With evGW0 from r2SCAN, we obtain for NaLi5O3 in P4/nmm an Eg^dir (evGW₀) of 7.96 eV.
Calculations on Ag2Al2Te3Se in C2 with r2SCAN+rVV10 yield a cell volume per atom of 28.7 Å^3/atom.
Calculations on CsLiB2C14 in Amm2 with PBEsol yield a net magnetization of 0.00 μB/atom.
Calculations on CaFe2AsN in Cmcm, #63 with r2SCAN yield a ρ of 5.56 g cm⁻³, an energy above the convex hull of competing phases of -26 meV atom⁻¹, a cohesive energy Ec of 4.49 eV atom⁻¹ and a Fermi-level density of states of 0.06 per eV per atom.
Calculations on InGaTe2 in R3m, #160 with HSE06 yield a calculated Eg (direct) of 1.07 eV and a calculated Eg (with SOC) of 0.95 eV.
With r2SCAN, we obtain for Zn8Ge6IrNbO24 in P-1, #2 a splitting between the top two valence bands at the VBM of 0.23 eV, a smallest separation ΔE_min to the next band for near-edge hole states of 0.09 eV and an energy separation between the VBM and the opposite-spin valence band edge of 0.00 eV.
With HSE06, we obtain for ZnIn2SnP4 in I-42m, #121 a calculated energy gap of 1.46 eV.
Calculations on a (0001) slab of ilmenite-type zinc metatitanate (on: cation) with r2SCAN+U yield an adsorption energy E_ads of H2O on a surface metal or metalloid cation of -0.82 eV, an adsorption energy E_ads of NH3 on a surface metal or metalloid cation of -1.08 eV and an adsorption energy difference (H2O minus NH3) at a metal or metalloid cation site of 0.25 eV.
Calculations on YSc2SbO7 in Cmcm with r2SCAN yield a net magnetization of 0.00 μB/atom.
Calculations on Zn3WO6 in I-42m, #121 with r2SCAN+rVV10 yield a bulk modulus K of 145 GPa.
Calculations on a (01-15) slab of Ca2MgCdAs2Te in R3m, #160 with r2SCAN+rVV10 yield a surface formation energy of 0.59 J/m².
With r2SCAN+rVV10, we obtain for a (130) slab of Be2TeSe in Pmc2_1, #26 a surface formation energy of 0.55 J/m².
With r2SCAN, we obtain for Zr28Ti8TlIn7Pb6C20Bi6Te in Cm, #8 a ρ of 7.76 g cm⁻³, an energy above the convex hull of competing phases of 55 meV atom⁻¹, a cohesive energy Ec of 5.95 eV atom⁻¹ and a Fermi-level density of states of 0.27 per eV per atom.
With r2SCAN, we obtain for Mg5Cr7O16 in C222_1, #20 a bulk modulus K of 184 GPa.
Calculations on Be4ZrN4 in P4/nbm, #125 with r2SCAN yield a ρ of 4.11 g cm⁻³, an energy above the convex hull of competing phases of 170 meV atom⁻¹ and a cohesive energy Ec of 5.65 eV atom⁻¹.
With r2SCAN, we obtain for a (101) slab of Na2MgO2 in Immm, #71 a surface formation energy of 0.47 J/m².
With HSE06, we obtain for ZrSiO4 in I41/amd a calculated Eg (direct) of 6.73 eV.
With r2SCANh, we obtain for ThAuIn in F-43m, #216 a formation energy of -0.79 eV atom⁻¹.
Calculations on the (10-11) surface of Nb2Mo7C6O2N2 in P63/mmc with r2SCAN (remark: perhaps lowered by a distortion) yield a surface formation energy of 3.69 J/m².
Calculations on ReB2-type tungsten diboride with r2SCAN yield a ρ of 11.93 g cm⁻³, a cohesive energy Ec of 7.15 eV atom⁻¹ and a Fermi-level density of states of 0.107 per eV per atom. Experimentally, WB2 (hexagonal) has a density of 12.75 g/cm³.
With LDA, we obtain for ScCu4Al in F-43m, #216 a cell volume per atom of 13.0 Å^3/atom.
With HSE06, we obtain for Al8O7Cl8 in Cmm2 a calculated energy gap of 4.81 eV.
Calculations on Co3Ni4Ga5 in P3m1 with r2SCAN yield a largest local moment of 1.30 μ_B, a spontaneous magnetization of 0.00 T, an absolute spin polarisation at the Fermi level of 0.00 % and a min(E_non-FM) − EFM of -11.5 meV per magnetic atom.
With rev-vdW-DF2, we obtain for tantalum triselenide in P2_1/m, #11 a net magnetization of 0.00 μB/atom.